DFT results

compound & space group & functional & result \\
\hline
Ge$_{2}$SbTe$_{4}$ & C2/m, #12 & r2SCAN+rVV10 & elastic constant (C11) 56.6 GPa; elastic constant (C12) 29.8 GPa; elastic constant (C13) 31.9 GPa; elastic constant (C22) 66.7 GPa; elastic constant (C23) 28.9 GPa; elastic constant (C33) 59.8 GPa \\
Rb$_{2}$PtAs & Cmcm, #63 & r2SCAN+rVV10 & net spin moment (with spin-orbit coupling) 0.46 μB per formula unit \\